Computed values

With DFT-r2SCAN, we obtain for the (0001) surface of HfTiAs2 in P63mc (ending in Ti over As and, on the other side, ending in As over Hf) a mean surface energy of 2.24 J/m² and a mean tensile surface stress averaged over directions of 0.3 N/m.
Calculations on the (001) surface of ordered W₀.₂₅Mo₀.₇₅ in #123 (outermost layer Mo, subsurface Mo and W and, on the other side, outermost layer Mo, subsurface W) with DFT-r2SCAN yield a mean surface energy of 3.55 J/m² and a mean tensile surface stress averaged over directions of 3.1 N/m.
Calculations on the (201̄) surface of Ga₂AlAsSe₃ in #8 (outermost layer Se, subsurface Al and, on the other side, outermost layer Ga, subsurface As) with r²SCAN+rVV10 yield a mean surface energy of 0.66 J/m² and a mean tensile surface stress averaged over directions of 0.3 N/m.
Calculations on the (100) surface of cubic BaSnO₃ in #221 (outermost layer SnO₂, subsurface BaO and, on the other side, outermost layer BaO, subsurface SnO₂) with DFT-r2SCAN yield a mean surface energy of 1.21 J/m², a filled surface states above valence top of 0.30 eV, an empty surface states below conduction bottom of 0.70 eV and a mean tensile surface stress averaged over directions of 2.1 N/m.